Simulation summary

r²SCAN+SOC run on orthorhombic MgSc₆Ir₅ (space group Immm) (remark: doubtful: it includes the strain energy of another functional's geometry) finished: formation energy = -1.0 eV/atom